Computed values

We ran PW91 on the (110) facet of VTaC2 (P4/mmm) (4.3 Å film) and found that its DOS near EF (about ±0.2 eV) is 0.485 states/eV per atom.

We ran GGA-PBE on ordered In0.5Al0.25Ga0.25P (Cm) and found that its volume per atom is 23.5 Å³/atom.